First-principles data

In experiments on Cu2O(SO4) (C2/m), the formation enthalpy is -223.8 kcal/mol (single crystal, 298 K). With vdW-DF-cx, we obtain for dolerophanite (Cu2O(SO4)) an E_form of -0.95 eV/atom.
With vdW-DF3-opt2, we obtain for cubic perovskite SrGeO3 an E_form of -2.42 eV/atom.
Calculations on marcasite RuP2 with PBEsol yield an E_form of -0.70 eV/atom.
Calculations on cubic lanthanum telluride (La3Te4) (I-43d, No. 220) with rVV10 yield an E_form of -1.57 eV/atom.